Simulation summary

Task: estimate the r2SCAN meta-GGA result for a Si dangling bond (backed by three C) with P in place of the Si near the interface of SiO2 on the polar faces of 4H-SiC (0.8 Å into the 4H-SiC from interface 1, the Si face, (0001), of 4H-SiC against SiO2) (remark: one site in one model; one charge is only metastable; the same calculation in HSE06 missed its lab check).
Answer: ε(+2/+1) − E_VBM, 4H-SiC -0.37 eV